Computed values

Crystal & Case & Functional & Remark & Result \\
\hline
perovskite BaTiO3:Mg,W (1 Mg_Ti + 1 W_Ti per 8 f.u.) & lowest arrangement found, stress-free, space group Cm & DD-PBE0 on r²SCAN+rVV10 geometries & not checked against measurements & theoretical bandgap energy 3.11 eV \\
layered hexagonal ZnO alloyed with Cd (25% of the cation sublattice), flat layers imposed & clamped to the wurtzite phase's (0001) plane at +1% biaxial strain, one quasi-random Zn36Cd12O48 cell & HSE06 on r²SCAN+rVV10 geometries & this method missed its lab check & theoretical bandgap energy (counting any defect levels) 2.30 eV \\
GaN in the NaCl (B1) structure containing 12.5% beryllium and 12.5% silicon on the metal sites & stress-free, one quasi-random Ga36Be6Si6N48 cell & HSE06 on r²SCAN+rVV10 geometries & this method missed its lab check & theoretical bandgap energy (counting any defect levels) 2.57 eV \\
P21/c-phase ZrO2 with 3.12% of the cation sites taken by Al and 1.56% of the anion sites taken by Cl & stress-free, one quasi-random Zr31AlO63Cl cell & HSE06 hybrid DFT & not checked against measurements & theoretical bandgap energy (counting any defect levels) 5.34 eV \\
bilayer with HfS2 below and PtSSe above, AbC AcB stacking, PtSSe layered S-Pt-Se from the bottom & sites lettered from the bottom, anions in capitals, strained to a common lattice & rev-vdW-DF2 & not checked against measurements & theoretical bandgap energy 0.87 eV \\
TiO2 (anatase, 16 f.u.) with Ti partially replaced by 1 La and 1 Sb & lowest arrangement found, stress-free, space group P1 & r²SCAN+rVV10 & not checked against measurements; functionals give different space groups & theoretical bandgap energy 2.50 eV \\
La-doped monoclinic HfO2 (P21/c) with La on 6.25% of cation sites and charge-compensating vacancies on 1.56% of O sites & clamped to the polar phase's (111) plane at +3% biaxial strain, in its own lowest orientation, one quasi-random Hf30La2O63 cell & HSE06 on r²SCAN+rVV10 geometries & not checked against measurements & theoretical bandgap energy (counting any defect levels) 5.20 eV \\
polar orthorhombic (Pca21) ZrO2 with N on 3.12% of the anion sites and compensating vacancies on 1.56% of the O sites & clamped to the polar phase's (001) plane at 0% biaxial strain, in its own lowest orientation, Zr32O61N2 cell & HSE06 on r²SCAN+rVV10 geometries & not checked against measurements & theoretical bandgap energy (counting any defect levels) 4.64 eV \\
bilayer of α-In2Se3-type Al2Te3 (fourfold side up) on α-In2Se3-type Al2Te3 (fourfold side down) in AbBcA CaBbC stacking & sites lettered from the bottom, anions in capitals & optB86b-vdW & not checked against measurements & theoretical bandgap energy 0.70 eV \\
polar orthorhombic (Pca21) Hf0.5Zr0.5O2 with Sc on 12.5% of the cation sites and compensating vacancies on 3.12% of the O sites & (001) film at +2% biaxial strain, one quasi-random Hf14Zr14Sc4O62 cell, lowest unconstrained path found for polarization reversal in 32 formula units & HSE06 on r²SCAN+rVV10 geometries & - & theoretical bandgap energy (at the transition state) 5.38 eV \\
monoclinic (P21/c) ZrO2 with S on 6.25% of the anion sites & stress-free, Zr32O60S4 cell & HSE06 on r²SCAN+rVV10 geometries & not checked against measurements & theoretical bandgap energy (counting any defect levels) 3.37 eV \\
an α-In2Se3-type monolayer of AlGaSeTe2 (Te-Al-Se-Ga-Te from the bottom) & the polar form is the one with its fourfold metal below, in the reversed form with its fourfold metal above, on the polar form's lattice & HSE06 on r²SCAN+rVV10 geometries & not checked against measurements; the polar form is unstable & theoretical bandgap energy 1.40 eV \\
rs-CaO (16-f.u. supercell, 8 Ca replaced with Ba) & one quasi-random cell, stress-free, space group P1 & DD-PBE0 on r²SCAN+rVV10 geometries & not checked against measurements & theoretical bandgap energy 4.53 eV \\
GaN in the NaCl (B1) structure containing 25% beryllium and 25% silicon on the metal sites & stress-free, one quasi-random Ga24Be12Si12N48 cell & HSE06 on r²SCAN+rVV10 geometries & this method missed its lab check & theoretical bandgap energy (counting any defect levels) 3.26 eV \\
wurtzite GaN with Lu on 33.3% of the cation sites & (0001) film at +3% biaxial strain, one quasi-random Ga32Lu16N48 cell, uniform polarization reversal through the layered hexagonal structure & HSE06 on r²SCAN+rVV10 geometries & - & theoretical bandgap energy (at the transition state) 2.37 eV \\
perovskite KTaO3:Nb (6 Nb_Ta per 8 f.u.) & one quasi-random cell, stress-free, space group Cm & r²SCAN+rVV10 & not checked against measurements; one mode may be slightly unstable & theoretical bandgap energy 2.51 eV \\
lanthanum and tantalum co-doped HfO2, monoclinic P21/c polymorph, 6.25% and 6.25% of cation sites respectively & clamped to the polar phase's (001) plane at +2% biaxial strain, in its own lowest orientation, one quasi-random Hf28La2Ta2O64 cell & HSE06 on r²SCAN+rVV10 geometries & not checked against measurements & theoretical bandgap energy (counting any defect levels) 5.21 eV \\
polar orthorhombic (Pca21) Hf0.5Zr0.5O2 with uncompensated vacancies on 1.56% of the O sites & clamped to the polar phase's (111) plane at +2% biaxial strain, in its own lowest orientation, one quasi-random Hf16Zr16O63 cell & HSE06 on r²SCAN+rVV10 geometries & not checked against measurements & theoretical bandgap energy (counting any defect levels) 2.44 eV \\
tetragonal (P42/nmc) Hf0.5Zr0.5O2 with Se on 6.25% of the anion sites & stress-free, one quasi-random Hf16Zr16O60Se4 cell & DFT-LDA & not checked against measurements; the tetragonal cell is distorted, and is tetragonal only on average & theoretical bandgap energy (counting any defect levels) 1.52 eV \\
polar orthorhombic (Pca21) ZrO2 with Ba on 3.12% of the cation sites and Ta on 6.25% of the cation sites & stress-free, one quasi-random Zr29Ta2BaO64 cell, uniform polarization reversal with the polar and spacer layers swapping roles & HSE06 on r²SCAN+rVV10 geometries & - & theoretical bandgap energy (at the transition state) 5.42 eV \\
polar orthorhombic (Pca21) Hf0.5Zr0.5O2 with Ba on 3.12% of the cation sites and compensating vacancies on 1.56% of the O sites & (111) film at -2% biaxial strain, one quasi-random Zr16Hf15BaO63 cell, lowest unconstrained path found for polarization reversal in 32 formula units & HSE06 on r²SCAN+rVV10 geometries & - & theoretical bandgap energy (at the transition state) 5.43 eV \\
Pca2_1 HfO2:(La,Y) with 3.12% La and 3.12% Y on the cation sublattice and 1.56% charge-compensating V_O on the O sublattice & stress-free, one quasi-random Hf30LaYO63 cell, lowest unconstrained path found for polarization reversal in 32 formula units & HSE06 on r²SCAN+rVV10 geometries & - & theoretical bandgap energy (at the transition state) 5.19 eV \\
wurtzite GaN co-doped with Be (16.7% of cation sites) and Zr (16.7% of cation sites) & stress-free, one quasi-random Ga32Be8Zr8N48 cell, uniform polarization reversal through the layered hexagonal structure & HSE06 on r²SCAN+rVV10 geometries & - & theoretical bandgap energy (at the transition state) 2.24 eV \\
polar orthorhombic (Pca21) Hf0.5Zr0.5O2 with Al on 6.25% of the cation sites and Ta on 6.25% of the cation sites & clamped to the polar phase's (001) plane at +2% biaxial strain, in its own lowest orientation, one quasi-random Hf14Zr14Al2Ta2O64 cell & HSE06 on r²SCAN+rVV10 geometries & not checked against measurements & theoretical bandgap energy (counting any defect levels) 5.42 eV \\